Computed values

When ScInYN₃ (space group P-3m1, no. 164) (under biaxial strain of +1.5% in the (0001) plane) is calculated with DFT (PBE), the hole mass (harmonic mean over directions) is 0.581 m_e, the energy relative to the unstrained cell is 6.666 meV/atom and the mean in-plane stress, positive in tension is 5.477 GPa.

When hexagonal LiO (space group P63/mmc) (+1% uniaxial strain along [11-20], other dimensions held) is calculated with DFT (r2SCAN) (remark: doubtful), the hole mass (harmonic mean over directions) is 2.754 m_e.